Calculated properties

Task: estimate the r2SCAN result for LaRu2CP in Cmcm.
Answer: V/N 15.6 Å³ per atom

Task: estimate the r2SCAN+rVV10 result for monoclinic KMo₂TcTe₃ in P2₁/m, No. 11 (remark: the magnetic order is undecided).
Answer: site magnetic moment (max.) 0.06 Bohr magnetons, net magnetization 0.01 T, magnitude of the spin polarization at the Fermi level 16 % and FM stabilisation energy against the most favourable competing order 0.0 meV per magnetic atom